DFT results

1. amorphous oxide with a metal composition of In:Ga:Zn = 3:2:1, O atom (bonded to 1 In, 1 Ga and 2 Zn; 3.32 Å from the defect) at interstitial H (charge -1; as H on metal; nearest metals In at 1.8 Å, Ga at 2.5 Å, Zn at 2.7 Å, In at 3.0 Å and Ga at 3.1 Å): r²SCAN (remark: not checked against measurements; a learned potential made the glass; usually not the lowest form at this charge; without the cell's charged background, about 0.2 eV higher per unit of positive charge; with the core hole its sign may differ) initial-state chemical shift of the O 1s binding energy from its mean in the defect-free film 0.25 eV, initial-state chemical shift of the O 1s XPS binding energy from the same atom's defect-free value -0.05 eV
2. a-InGaZnO$_4$ at a low density of 5.24 g/cm³, O atom (bonded to 3 Zn; 2.98 Å from the defect) at an O vacancy holding one H (charge -1; as H on metal; the missing O was bonded to 1 In, 1 Ga and 1 Zn; nearest metals Ga at 1.5 Å, Zn at 1.7 Å, In at 2.3 Å, Zn at 3.0 Å and Zn at 3.3 Å): r²SCAN (remark: not checked against measurements; a learned potential made the glass; it may ionize in a larger cell; metals trap two of the electrons, and in HSE06 such forms are almost never as stable as charge +1; without the cell's charged background, about 0.2 eV higher per unit of positive charge; with the core hole its sign may differ) initial-state chemical shift of the O 1s binding energy from its mean in the defect-free film -0.46 eV, initial-state chemical shift of the O 1s XPS binding energy from the same atom's defect-free value -0.04 eV
3. amorphous ternary oxide containing gallium and zinc in a mole ratio of 1 to 2, O atom (bonded to 2 Ga and 2 Zn; 2.92 Å from the defect) at interstitial H (charge -1; as a hydroxyl; nearest metals Ga at 2.4 Å, Ga at 2.6 Å, Zn at 2.6 Å, Zn at 2.8 Å and Zn at 3.0 Å): r²SCAN (remark: not checked against measurements; a learned potential made the glass; metals trap two of the electrons, and in HSE06 such forms are almost never as stable as charge +1; without the cell's charged background, about 0.2 eV higher per unit of positive charge; with the core hole its sign may differ) initial-state chemical shift of the O 1s binding energy from its mean in the defect-free film 0.12 eV, initial-state chemical shift of the O 1s XPS binding energy from the same atom's defect-free value 0.21 eV
4. amorphous ternary oxide containing indium and gallium in a mole ratio of 1 to 5, O atom (bonded to 2 In and 1 Ga; 2.88 Å from the defect) at an O vacancy holding one H (charge -1; as H on metal; the missing O was bonded to 3 Ga; nearest metals Ga at 1.8 Å, Ga at 1.8 Å, Ga at 2.0 Å, Ga at 3.3 Å and Ga at 3.6 Å): r²SCAN (remark: not checked against measurements; a learned potential made the glass; metals trap two of the electrons, and in HSE06 such forms are almost never as stable as charge +1; without the cell's charged background, about 0.2 eV higher per unit of positive charge; with the core hole its sign may differ) initial-state chemical shift of the O 1s binding energy from its mean in the defect-free film -0.74 eV, initial-state chemical shift of the O 1s XPS binding energy from the same atom's defect-free value -0.39 eV
5. amorphous In-Ga-Zn oxide (In:Ga:Zn = 1:4:1), O atom (bonded to 1 In, 1 Ga and 1 Zn; 3.79 Å from the defect) at an O vacancy (charge +2; the missing O was bonded to 2 Ga and 1 Zn; nearest metals Ga at 1.9 Å, Zn at 2.1 Å, Ga at 2.6 Å, Ga at 3.4 Å and Ga at 3.4 Å): r²SCAN (remark: not checked against measurements; a learned potential made the glass; includes a lasting rearrangement of the glass; without the cell's charged background, about 0.2 eV higher per unit of positive charge; with the core hole its sign may differ) initial-state chemical shift of the O 1s binding energy from its mean in the defect-free film 0.04 eV, initial-state chemical shift of the O 1s XPS binding energy from the same atom's defect-free value 0.05 eV
6. amorphous oxide with a metal composition of In:Ga:Zn = 3:1:2, O atom (bonded to 4 In; 2.69 Å from the defect) at interstitial H (charge -1; as H on metal; nearest metals Zn at 1.7 Å, In at 1.9 Å, In at 2.2 Å, In at 2.8 Å and In at 3.2 Å): r²SCAN (remark: not checked against measurements; a learned potential made the glass; usually not the lowest form at this charge; without the cell's charged background, about 0.2 eV higher per unit of positive charge; with the core hole its sign may differ) initial-state chemical shift of the O 1s binding energy from its mean in the defect-free film -0.15 eV, initial-state chemical shift of the O 1s XPS binding energy from the same atom's defect-free value -0.08 eV
7. amorphous oxide with a metal composition of In:Ga:Zn = 5:1:3, O atom (bonded to 2 In and 2 Zn; 2.97 Å from the defect) at an O vacancy (charge +2; the missing O was bonded to 1 In, 1 Ga and 1 Zn; nearest metals Ga at 1.8 Å, Zn at 2.1 Å, In at 2.4 Å, Zn at 3.3 Å and In at 3.4 Å): r²SCAN (remark: not checked against measurements; a learned potential made the glass; without the cell's charged background, about 0.2 eV higher per unit of positive charge; with the core hole its sign may differ) initial-state chemical shift of the O 1s binding energy from its mean in the defect-free film -0.07 eV, initial-state chemical shift of the O 1s XPS binding energy from the same atom's defect-free value 0.05 eV
8. amorphous oxide with a metal composition of In:Ga:Zn = 1:3:2, O atom (bonded to 2 Ga and 1 Zn; 2.97 Å from the defect) at interstitial H (charge -1; as H on metal; nearest metals Zn at 1.8 Å, In at 2.0 Å, Zn at 2.0 Å, Ga at 3.1 Å and Zn at 3.6 Å): r²SCAN (remark: not checked against measurements; a learned potential made the glass; usually not the lowest form at this charge; includes a lasting rearrangement of the glass; without the cell's charged background, about 0.2 eV higher per unit of positive charge; with the core hole its sign may differ) initial-state chemical shift of the O 1s binding energy from its mean in the defect-free film 0.47 eV, initial-state chemical shift of the O 1s XPS binding energy from the same atom's defect-free value 0.31 eV
9. amorphous In-Ga-Zn oxide (In:Ga:Zn = 4:1:1), O atom (bonded to 3 In and 1 Zn; 3.42 Å from the defect) at an O vacancy with one H 2.6 Å away (charge -1; as H on metal; the missing O was bonded to 3 In and 1 Zn; the metals nearest to the vacant site are Ga at 1.7 Å, In at 1.7 Å, In at 2.5 Å, In at 2.9 Å and Zn at 3.2 Å): r²SCAN (remark: not checked against measurements; a learned potential made the glass; metals trap two of the electrons, and in HSE06 such forms are almost never as stable as charge +1; without the cell's charged background, about 0.2 eV higher per unit of positive charge; with the core hole its sign may differ) initial-state chemical shift of the O 1s binding energy from its mean in the defect-free film -0.50 eV, initial-state chemical shift of the O 1s XPS binding energy from the same atom's defect-free value -0.10 eV
10. amorphous In-Ga oxide (In:Ga = 2:1), O atom (neighbours Ga at 1.91 Å (which has 5 O), In at 2.04 Å (5 O), In at 2.07 Å (5 O); 3.92 Å from the defect) at an O vacancy (charge +2; the missing O was bonded to 3 In and 1 Ga; nearest metals Ga at 1.8 Å, In at 2.1 Å, In at 2.1 Å, In at 2.6 Å and Ga at 3.8 Å): r²SCAN (remark: not checked against measurements; a learned potential made the glass; includes a lasting rearrangement of the glass; without the cell's charged background, about 0.2 eV higher per unit of positive charge; with the core hole its sign may differ) initial-state chemical shift of the O 1s binding energy from its mean in the defect-free film -0.18 eV, initial-state chemical shift of the O 1s XPS binding energy from the same atom's defect-free value 0.53 eV
11. amorphous oxide with a metal composition of In:Ga:Zn = 10:1:1, O atom (bonded to 4 In; 3.97 Å from the defect) at interstitial H (charge -1; as a hydroxyl; nearest metals Ga at 2.5 Å, In at 2.7 Å, In at 2.9 Å, In at 2.9 Å and In at 2.9 Å): r²SCAN (remark: not checked against measurements; a learned potential made the glass; metals trap two of the electrons, and in HSE06 such forms are almost never as stable as charge +1; without the cell's charged background, about 0.2 eV higher per unit of positive charge; with the core hole its sign may differ) initial-state chemical shift of the O 1s binding energy from its mean in the defect-free film 0.16 eV, initial-state chemical shift of the O 1s XPS binding energy from the same atom's defect-free value 0.05 eV
12. amorphous oxide with a metal composition of In:Ga:Zn = 2:1:2, O atom (bonded to 1 Ga and 2 Zn; to 1 In, 1 Ga and 2 Zn without the defect; 2.59 Å from the defect) at interstitial H (charge -1; as a hydroxyl; nearest metals In at 2.6 Å, In at 2.6 Å, Zn at 2.8 Å, In at 2.9 Å and Zn at 3.1 Å): r²SCAN (remark: not checked against measurements; a learned potential made the glass; it may ionize in a larger cell; metals trap two of the electrons, and in HSE06 such forms are almost never as stable as charge +1; without the cell's charged background, about 0.2 eV higher per unit of positive charge; with the core hole its sign may differ) initial-state chemical shift of the O 1s binding energy from its mean in the defect-free film -0.25 eV, initial-state chemical shift of the O 1s XPS binding energy from the same atom's defect-free value -0.74 eV